First-principles data

[PET-MAD-S 1.6 (machine-learned potential)] W2Si3Ge [#38], biaxially strained by +0.8% in the (001) plane: energy relative to the unstrained cell = 2.279 meV/atom, mean in-plane stress, positive in tension = 3.267 GPa
[PET-MAD-S 1.6 (machine-learned potential)] Nb5VN3 [#8], biaxially strained by -1.5% in the (001) plane: energy relative to the unstrained cell = 5.241 meV/atom, mean in-plane stress, positive in tension = -4.422 GPa